Calculated properties

An O atom (bonded to 1 Ga and 3 Zn at 1.88 to 2.02 Å) in amorphous Ga-Zn oxide (Ga:Zn = 1:5) (defect-free, quenched sample 7) was studied in HSE06 on r²SCAN geometries (remark: such values missed their lab check; a learned potential made the glass), where its ¹⁷O C_Q equals -3.48 MHz.
Within harmonic transition-state theory on optB88-vdW//rev-vdW-DF2, the reaction Ti(N(CH3)2)2Cl2* → Ti(CH3NCH2)(N(CH3)2)Cl2* + H* on Al-terminated γ-TiAl(110) precovered with 7.3 Cl per nm² (surface cell area 1.37 nm²) (remark: the same calculation in rev-vdW-DF2 missed its lab check on clean surfaces' barriers; the surface itself rearranges; the layer rearranges into a lower form than its reference; the layer has a lower arrangement that the search missed; the barrier may be too high, as the path starts above the reactants' lowest state; counts from the reactant's rearranged layer; the top may be too high, as its layer is in a higher form than the reactant's; the search may have missed a lower arrangement of the layer; may include a further rebuilding of the surface; the layer is metastable; the barrier may be too low, as DFT didn't follow the whole path; may be too fast, as any rise to the separated fragments isn't counted) is found to have a 200 °C forward rate constant, log10(k/s⁻¹) of -1.5, a 300 °C forward rate constant, log10(k/s⁻¹) of 0.3 and a 400 °C forward rate constant, log10(k/s⁻¹) of 1.6.
Within HSE06 ΔSCF on r²SCAN+rVV10 geometries, a C atom (bonded to 2 H and 2 F) of intact adsorbed CH2F2 on OH-terminated amorphous HfO2 (6.7 OH nm⁻²) (surface coverage 0.84 nm⁻²) (remark: not checked against measurements; one small patch, and a learned potential made the glass; less sure, as electrons probably drifted into a level that the hole pulls down) is found to have a C 1s CLS (reference: C bonded to 2 H and 2 F in CH2F2 gas) of -1.37 eV.
Sc diffusion along the (11-22)[1-100] symmetric tilt grain boundary in hcp Ru was studied in DFT-PBEsol (remark: the same calculation in r2SCAN missed its lab check), where its E_seg relative to the most stable bulk Ru site (negative = bound) equals -0.55 eV.
The band of the bend of GeH bonded to Ge and two Si (2 modes per cell) at the reacting site after the step O-H* + SiMe3(NMe2) → O-SiMe3* + HNMe2 on Si0.5Ge0.5(100) with OH on the Si atom and H on the Ge atom of every dimer, alternating sides along the row (cell area 1.2 nm²) was studied in DFT-PBEsol (remark: not checked against measurements; one random arrangement of the alloy; the product may have lower forms; rough, from few k-points), where its IR intensity per cell summed over both in-plane directions equals 760 km/mol.
The recoil ejection of SiCl from the surface of Si(100)-(2×1) surface with all dimers doubly occupied by Cl (one per dimer atom) (kick 50° from the outward normal at a random open azimuth to the whole SiCl group, which has 3 Si-Si bonds to the surface and whose Si lies 1.94 Å below the highest atom, 1.18 nm² cell at 0 K) was studied in r²SCAN+rVV10 on r²SCAN geometries (remark: the same calculation in r2SCAN missed its lab check on differences between elements' cohesive energies), where its energy to remove a neutral SiCl fragment to infinity without any relaxation equals 6.50 eV.
Within HSE06 on r²SCAN geometries, an In atom (bonded to 6 O at 2.03 to 2.35 Å) in amorphous In-Zn oxide (In:Zn = 5:1) (defect-free, quenched sample 6) (remark: such values missed their lab check, which had only other elements; a learned potential made the glass) is found to have an indium-115 quadrupolar coupling C_Q of -265 MHz.
the reactant-side complex (gas-phase protolysis, Pt(OH)Cl(CO)2 + H2O → Pt(OH)2(CO)2 + HCl) (singlet state) was studied in PBE0-D3(BJ)//ωB97X-D3(BJ) (remark: not checked against measurements), where its enthalpy relative to the separated reactants at 298 K equals -30.5 kJ/mol.
Within r²SCAN+rVV10, the reaction N-H* + SiCl4 → N-SiCl3* + HCl (first ligand exchange) on TiN(111), with a full layer of NH in the places of the next N (0.93 nm² surface cell) is found to have a ZPE(TS) − ZPE(adsorbed state) of -0.14 eV, a zero-point vibrational energy (ZPVE) correction to the TS energy, relative to the separated reactants of -0.13 eV, a ZPE(adsorbed state before reaction) − ZPE(separated reactants) of 0.01 eV and a zero-point vibrational contribution to the energy of reaction, from isolated reactants to isolated products of -0.10 eV.
Within RPBE//r²SCAN+rVV10, the reaction N-H* + WF6 → N-WF5* + HF (first ligand exchange) on NH2-terminated α-cristobalite SiO2(101) (4.9 groups per nm²) (1.63 nm² supercell) (remark: not checked against measurements; the surface is metastable, as it has a lower form) is found to have an E_ads before reaction (negative = bound) of 0.21 eV, a ΔE from infinitely separated reactants to infinitely separated products of 0.71 eV, an energy of reaction ΔEr at the most favourable site studied (reactants and products both separated) of 0.65 eV, an E(adsorbed products before desorption) − E(separated reactants) of 0.31 eV and a gaseous product desorption energy of 0.40 eV.
Zn diffusion by exchange with a vacancy in cubic AlRh (space group Pm-3m, cubic) (occupying the Al lattice site, associated with a missing Al atom) was studied in PBEsol on r²SCAN geometries (remark: the same calculation in r2SCAN missed its lab check), where its extrinsic diffusion activation energy (fixed vacancy concentration) equals 2.18 eV.
Within DFT-r2SCAN, a Mn–Ge defect pair (Mn(Ga)–Ge(Ga)) in GaN (energetically preferred configuration in each charge state) (remark: the pair may not be bound; not checked against measurements) is found to have a V_rel (q = +2, EF = VBM) of 0.2 Å3, an Ω_rel for q = +2 with EF at the conduction-band minimum of 11.6 Å3, a change in formation energy per unit tensile biaxial strain in the (001) plane for charge state +2 with the Fermi level at the valence band maximum of -99 meV/%, a rate of change of the formation energy with uniaxial-stress tensile strain along [100], q = +2, Fermi energy at the valence band edge, lowest value over orientations of -72 meV/% and a formation energy change per unit tensile strain under [100] uniaxial stress, highest value over orientations, q = +2, EF at the valence band maximum of -3 meV/%.